DFT results

We ran HSE06 hybrid DFT on the sodium lithium titanium oxide NaLiTiO3 (C2/m) and found that its calculated band gap is 4.80 eV. We ran r2SCAN meta-GGA on the Ta-Ni-Os compound Ta5Ni4Os3 (P4/mmm) and found that its ρ is 16.46 g cm⁻³, its E_coh per atom is 7.23 eV per atom and its electronic DOS g(EF) is 0.54 per eV per atom.